| Formula | Symmetry | Functional | Remark | Highest-frequency Γ mode without LO–TO splitting [cm-1] |
|---|---|---|---|---|
| monoclinic Co₄Ni | No. 12 | MACE-MPA-0 (machine-learned potential) | without LO-TO splitting | 244 |
| monoclinic Br₂HfS₂ | No. 12 | rev-vdW-DF2 | without LO-TO splitting | 511 |
| CdZn4Se4Te | Imm2 | Stillinger-Weber (force field) | without LO-TO splitting | 328 |
| W5Mo7 | C2/m | GGA-PBEsol | without LO-TO splitting | 270 |
| cubic F₆GaNb | No. 225 | PET-MAD-S 1.6 (machine-learned potential) | without LO-TO splitting | 654 |
| CdZn4S2Te3 | R3m | Stillinger-Weber (force field) | without LO-TO splitting | 417 |
| monoclinic ScSe₄Te | No. 12 | rVV10 | without LO-TO splitting | 246 |
| monoclinic C₃Nb₂Ti₂ | No. 12 | PET-OMat-S (machine-learned potential) | without LO-TO splitting | 666 |
| cubic In₂NTi₆ | No. 225 | PET-OMat-S (machine-learned potential) | without LO-TO splitting | 490 |
| tetragonal Ta₈Zn | No. 139 | GGA-PBEsol | without LO-TO splitting | 181 |
| tetragonal Ba₄Mg₃ | No. 139 | GGA-PBEsol | without LO-TO splitting | 170 |
| Y2SSeH2 | P-3m1 | GGA-PBEsol | without LO-TO splitting | 1174 |
| tetragonal In₃LaSc₂ | No. 123 | GGA-PBEsol | without LO-TO splitting | 197 |
| tetragonal Ge₃NbTi₄ | No. 140 | PET-MAD-S 1.6 (machine-learned potential) | without LO-TO splitting | 297 |
| Au6Ag2In | C2/m | GGA-PBEsol | without LO-TO splitting | 148 |
| monoclinic Hf₂S₄Te₂Zr | No. 12 | rVV10 | without LO-TO splitting | 299 |